First-principles data

Crystal & Space group & Case & Theory & Remark & Result \\
\hline
amorphous Ga-Zn oxide (Ga:Zn = 1:2) & - & O atom (bonded to 4 Zn; 3.77 Å from the defect) at interstitial H (charge -1; as a hydroxyl; nearest metals Ga at 2.5 Å, Zn at 2.6 Å, Ga at 2.7 Å, Zn at 2.7 Å and Zn at 2.7 Å) & HSE06 on r²SCAN geometries & such values missed their lab check; a learned potential made the glass; metals trap two of the electrons, and in HSE06 such forms are almost never as stable as charge +1 & ¹⁷O quadrupolar coupling constant C_Q 1.75 MHz \\
bare Ge(100), with buckled dimers (p(2×2)) & - & F atom (bonded to Ge of the surface; one of 2 alike) of the adsorbed product of the step WF5* → WF4* + F* (earlier: WF6 dissociates at its bond to F), coverage 0.78 per nm² & r²SCAN ΔSCF on r²SCAN+rVV10 geometries & not checked against measurements; the product may have lower forms & F 1s binding-energy shift excluding final-state relaxation, relative to F bound to W in gaseous WF$_{6}$ -2.83 eV \\
zinc-blende GaAs & F-43m & interstitial Fe, net spin 4 μB at charge +2 and 3 μB at charge +1, in a metastable form at charge +2 & DD-r²SCAN & one charge would lose its carrier to a band & mass-weighted displacement ΔQ between charge states +2 and +1 2.42 amu^½ Å; largest atomic displacement between the +2 and +1 charge states 0.17 Å \\
hydrogenated amorphous Si network (H$_{12}$Si$_{108}$) in which 10% of the atoms are H & - & reaction Si-H + CH3OH → Si-OCH3 + H2 of one molecule with one Si-H bond, single Si–H bond (1.5 Å) chosen for a low TS energy, attacked Si with neighbours H at 1.50, Si at 2.35, Si at 2.45, Si at 2.49 Å, leaving H with 1 Si neighbours & PBE0-D3(BJ) on r²SCAN+rVV10 geometries & barely checked against measurements; a learned potential made the glass; other bonds change too; probably about 0.2 eV too low, to judge by coupled cluster on molecules & activation energy relative to the molecule's lowest-energy state next to the bond 1.71 eV \\
Si substituting for Cu at the coincidence interface of Al-terminated θ-CuAl2(001) with Ti(0001) & - & most stable site, one solute atom per 1.08 nm², matched at 3:15 surface cells, rotated by 15°, Ti strained by 0.1% and -3.6% & r²SCAN & an idealized interface, with no sites tried inside the Ti; the partner has distorted; the host has moments that may be an artifact; the interface was relaxed in a higher electronic state & nearest Ti neighbor distance of the Si solute 2.50 Å; nearest Al neighbor distance of the Si solute 2.52 Å; nearest Cu neighbor distance of the Si solute 2.67 Å; Voronoi volume V$_{V}$ of solute Si 15.7 Å³ \\
tetragonal SrTiO$_{3}$ & - & Cu$_{\mathrm{Ti}}$ center, N↑ − N↓ equivalent to 0 μB at q = +1 and 1 μB at q = 0 & HISS & depends on the cell's size; may include a distortion of the host itself & mass-weighted displacement ΔQ between charge states +1 and 0 2.92 amu^½ Å; largest atomic displacement between the +1 and 0 charge states 0.18 Å \\
clean niobium (110) surface & - & ordered monolayer of the phosphonic acid C18H39O3P (R-PO(OH)2 → RPO3H* + ½ H2, R = octadecyl), 1-molecule cell, 4.34 molecules/nm² & BEEF-vdW on rev-vdW-DF2 geometries & this kind of calculation missed its lab check; such changes were mostly too negative & ΔWF upon coating -2.21 eV \\
wurtzite ZnO & P63mc & interstitial Na, charge +1, no free-carrier scattering, 1e20 defects/cm³, averaged over directions & PBEsol (partly with r²SCAN force constants) + T-matrix and Boltzmann transport & the same calculation in r2SCAN missed its lab check on dopants that give free carriers; the defect's scattering is probably a little low & lattice thermal conductivity at 300 K with defect scattering from force-constant changes only (defect mass neglected) 33.0 W/(m·K) \\